Simulation summary

Ta2Ru3Pd3 (Pmmm) was studied in r²SCAN, where its net magnetic moment μ equals 0.0 Bohr magnetons per atom. NaZn2InTe4 (I-42m, No. 121) was studied in r²SCAN+rVV10, where its κL along a at 300 K (BTE, r2SCAN) equals 1.82 W/mK, its b-axis κl at T = 300 K obtained by solving the BTE with the r²SCAN functional equals 1.82 W/mK, its κL,c(300 K) from DFT (r2SCAN) + phonon BTE equals 1.45 W/mK, its phonon MFP at 50% of cumulative κL at 300 K from the Boltzmann transport equation with r2SCAN equals 17.8 nm, its average lattice thermal conductivity κL at 300 K without isotope scattering (Boltzmann transport equation, r2SCAN) equals 1.72 W/mK and its four-phonon contribution to the total scattering rate of heat-carrying phonons at 300 K (BTE, r2SCAN) equals 23.0 %. the Y2Ni2Sn(011) surface (Immm, No. 71) (treated as non-magnetic) was studied in PBEsol, where its E_surf equals 1.4 J/m². Mg2CdO3 (Immm, No. 71) was studied in HSE06, where its net magnetic moment μ equals 0.0 Bohr magnetons per atom.